Calculated properties

HSE06 hybrid DFT run on Ca4SmB3O10 (Cm), neutral O vacancy (site 6 of 6), 36-atom cell finished: calculated gap between filled and empty levels = 1.405 eV, net spin moment of the cell = 10 μB, largest spin moment on one atom = 4.907 μB
HSE06 hybrid DFT run on ordered In0.75Al0.25P0.5As0.5 (C2), neutral antisite Al on the As sublattice, periodic cell with 32 atoms finished: calculated gap between filled and empty levels = 0.000 eV, largest spin moment on one atom = 0.000 μB
HSE06 hybrid DFT run on SrCu2As2, (100) film, about 11 Å thick (on the ordered crystal's own axes), with Pd for the outermost Cu finished: calculated band gap = 0.0 eV
HISS run on AgAt (F-43m), (1 1 0) slab, t_film = 7.0 Å finished: calculated smallest direct gap = 2.656 eV
DD-r²SCANH run on cesium rubidium silver phosphide (CsRb2Ag3P2) (R-3m) finished: calculated band gap = 2.4 eV
r2SCAN meta-GGA run on barium ruthenium vanadium oxide (BaRuV2O8) (P-3m1) finished: lattice constant a = 5.509 Å, lattice constant c = 7.143 Å, density = 4.141 g/cm³, mean distance to the nearest neighbour = 1.811 Å, shortest distance between two atoms = 1.648 Å
HISS run on Mg2La3Pt2AuIn (Amm2) finished: calculated band gap = 0.0 eV
DFT (PBEsol) run on CaTlI3, sheet finished: electron affinity = 2.7 eV
r2SCAN meta-GGA run on calcium indium bromide (CaInBr3), film, in (010) orientation,, approx. thickness 14 Å, Tl instead of the outermost In finished: calculated band gap = 3.0 eV
DFT (PBEsol) run on barium gallium aluminum germanide (Ba2Ga3Al4Ge) (P-4m2), neutral Ga monovacancy (4-fold site), pure-element reservoirs, 40-atom supercell finished: formation energy = 1.2 eV
MACE-MPA-0 (machine-learned potential) run on ordered Ta2NbMo0.5W0.5Co2 (Amm2) finished: shear modulus (Hill average) = 77.99 GPa, Young's modulus (Hill average) = 212.2 GPa, highest zone-centre vibration of the computed cell = 240.7 cm⁻¹, energy of mixing from Ta2NbMoCo2 and Ta2NbWCo2 in the Fmm2 structure = -0.085 meV/atom, Poisson's ratio (Hill average) = 0.360, longitudinal speed of sound in a polycrystal = 5.248 km/s
N12 run on sodium lanthanum chloride (Na3LaCl6) (R-3), neutral Na monovacancy (site 1 of 2), pure-element reservoirs, 30-atom supercell (remark: doubtful: it includes the strain energy of another functional's geometry) finished: formation energy = 5.0 eV
r²SCAN+SOC run on thallium cadmium antimonide (TlCdSb) (Pnma), (0 1 0) slab, t_film = 4.9 Å finished: calculated band gap = 0.4 eV
r²SCAN+SOC run on Ba2Al intermetallic (I4/mmm), Pb substituting for Al, sublattice concentration 1/9 finished: substitution energy = -1.3 eV
HSE06 hybrid DFT run on ordered BiTa0.5Nb0.5O4 (P2) finished: calculated band gap = 3.5 eV
PET-OMat-S (machine-learned potential) run on Ti4Ru5Ga (P4/mmm), (110) surface, 8.6 Å film finished: surface energy = 2.4 J/m²
vdW-DF-cx run on Bi2Si3O9 (P63/m) finished: calculated widest gap near the Fermi level = 3.739 eV, calculated gap between filled and empty levels = 3.739 eV
r²SCAN+SOC run on calcium iridium rhodium germanide (Ca2IrRhGe4) (Amm2), Bi substituting for Ge (next to 1 Ge, 2 Ir and 1 Rh), sublattice concentration 1/16 finished: substitution energy = 0.8 eV
DFT (PBEsol) run on Nb5Cr4Fe intermetallic (P4/mmm), (1 0 1) slab, t_film = 12.0 Å finished: surface energy = 3.1 J/m²
r²SCAN+SOC run on hafnium thallium carbide (Hf2TlC) (P63/mmc), (10-10) slab, t_film = 14.3 Å (remark: doubtful: it includes the strain energy of another functional's geometry) finished: surface energy = 2.4 J/m²
DFT (PBEsol) run on titanium molybdenum silicide (Ti2Mo3Si4) (P21/c), Sb substituting for Si (next to 4 Mo, 1 Si and 4 Ti), sublattice concentration 1/16 finished: density of states within about 0.4 eV of the Fermi level = 0.729 states/eV per atom
PET-OMat-S (machine-learned potential) run on lanthanum nickel germanide (La2Ni3Ge) (P-6m2) finished: elastic constant C44 = 27.76 GPa, Poisson's ratio (Hill average) = 0.354, longitudinal speed of sound in a polycrystal = 4.171 km/s, transverse speed of sound in a polycrystal = 1.980 km/s, elastic Debye temperature = 243.6 K
DFT-LDA run on ferroelectric LiNbO3 (R3c), Hf substituting for Li, 1 in 8 (remark: doubtful) finished: net spin moment of the cell = 0.010 μB, largest spin moment on one atom = 0.001 μB
SOGGA run on aluminum zirconium carbide (Al4Zr2C5) (R-3m), Pt substituting for Al (site 2 of 2), Pt doping level: 25% finished: density of states within about 0.4 eV of the Fermi level = 0.175 states/eV per atom